DFT results

Within r2SCAN+rVV10, a free-standing (101) film of 6 cation layers cut from tetragonal (P42/nmc) HfO2 (indexed on a 3.6 × 3.6 × 5.2 Å cell, with 2 H2O taken up on each face, doped with 1 La for Hf and 1 interstitial H per 45 Å² cell, dopants in the second cation layer at the face with the lower vacuum level before doping) (remark: not checked against measurements; the doped film is only metastable; sensitive to the arrangement of H) is found to have a change with doping in E_vac(high) − E_vac(low), with high and low denoting the faces as ranked before doping of 0.86 eV.